Calculated properties

## Cr5B2As (space group I4/mcm, tetragonal)
r2SCAN results
number of electrons in occupied 4p states per As atom: 3.7
band center ε_4p − EF of occupied As states: -5.31 eV

## Ra2SrNpO6 (space group P21/c)
r2SCAN shifted to the HSE06 gap results
refractive index along the b axis at 589 nm: 1.97
RI at 589 nm (close to the ab-plane normal): 1.97
principal refractive index at 589 nm (7° from a): 1.98